DFT results

Ta3VC4 (tantalum vanadium carbide) (P21/m), +2% biaxial (001) strain at constant perpendicular cell length / PET-OMAD-S (machine-learned potential) / energy relative to the unstrained cell 16.85 meV/atom / mean in-plane stress, positive in tension 12.46 GPa
Ba2HfO4 (barium hafnium oxide) (I4/mmm), -1% strain applied along the [001] axis / PET-OMat-S (machine-learned potential) / energy relative to the unstrained cell 0.840 meV/atom / uniaxial stress, positive in tension -1.593 GPa
LiOH (P4/nmm), +2% equibiaxial strain in (001) / PET-OMat-S+D3(BJ) (machine-learned potential) / energy relative to the unstrained cell 1.762 meV/atom / mean in-plane stress, positive in tension 1.442 GPa
YScN2 (yttrium scandium nitride) (C2/m), +3% biaxial (001) strain at constant perpendicular cell length / PBEsol / energy relative to the unstrained cell 29.83 meV/atom / mean in-plane stress, positive in tension 11.78 GPa
Ni-Fe compound NiFe (P4mm), -1.5% equibiaxial strain in (001) / EAM (force field) / energy relative to the unstrained cell 2.237 meV/atom / mean in-plane stress, positive in tension -2.469 GPa
SrZn2N2 (P2/m), +0.8% uniaxial strain along [100] / PET-MAD-S 1.6 (machine-learned potential) / energy relative to the unstrained cell 0.314 meV/atom / uniaxial stress, positive in tension 0.852 GPa
ordered W0.5Mo0.5Al5 (P312), +2% equibiaxial strain in (10-10) / EAM (force field) / energy relative to the unstrained cell 3.957 meV/atom / mean in-plane stress, positive in tension 1.792 GPa
SiO2 (P6222), +0.75% shear strain between [1-100] and [11-20] / rigid-ion Morse (force field) / energy relative to the unstrained cell 0.142 meV/atom / shear stress 0.439 GPa